crystal, symmetry, system, method, result
hexagonal SrNi2Ge(0001) surface, P6_3/mmc, "different cut, spin-unpolarized", r2SCAN, surface energy 1.07 J/m2
hexagonal Hf3Ti2SnB8, P-6m2, -, r2SCAN, phonon-limited resistivity at 300 K along the best direction 8.70 μΩ cm; ratio of the highest to the lowest resistivity by direction 1.97; phonon-limited resistivity at 77 K by Ziman's formula in r2SCAN 0.85 μΩ cm; rise of the phonon-limited resistivity with temperature at 300 K in r2SCAN 0.467 % per K; Drude lifetime of the electrons at 300 K in r2SCAN 34.2 fs; plasma energy in r2SCAN 3.71 eV